DFT results

[PBEsol ΔSCF on r2SCAN+rVV10 geometries] clean NiAl(110), N atom (bonded to 2 H and N, and to Al of the surface) of intact adsorbed N2H4, adsorbate coverage of 1.08 per nm² (remark: not checked against measurements): N 1s core-level shift (CLS) referenced to N with 2 H and one N as neighbors in the free N2H4 molecule, with the surface's pre-adsorption work function added = -0.34 eV